DFT results

When the (112) surface of BiOS in I4/mmm (ending in Bi over S, from the bulk band edges) is calculated with HSE06, the ionization energy is 4.81 eV.

When the (112̄0) Mg₂ScTaO₆ surface in No. 146 (outermost layer O, subsurface 2 O, from the bulk band edges) is calculated with r2SCAN, the ionization energy is 7.32 eV.

When a (010)-oriented surface of Ba₂Cu(OH)₆ (barium hexahydroxocuprate(II)) in No. 14 (outermost layer H, subsurface a half-occupied layer of O₄H₂ and BaH, from the bulk band edges) is calculated with r2SCAN, the ionization energy is 4.05 eV.

When the (010) Sr₂ZrTe₄ surface in No. 55 (outermost layer Te, subsurface Zr, from the bulk band edges) is calculated with HSE06, the ionization energy is 5.52 eV.